crystal	symmetry	case	theory	theoretical VBM–CBM gap [eV]
La2O	#186	-	optB86b-vdW	0.0
SnZnS2	C2	-	B1WC	1.2
MgSc2O4	#160	-	HSE	4.6
Zn3S2Te	#156	ε_biax = -1% in the (0001) plane	PBEsol0	1.8